First-principles data

Si₄₁C₃₉ in P-4, ion: Li, by: interstitial, directions: 1 by r²SCAN (on a learned potential's structures, which DFT didn't relax again where its forces were small, with any size correction from that potential's own relaxations) => Em (Li_i, lowest-barrier path) 1.78 eV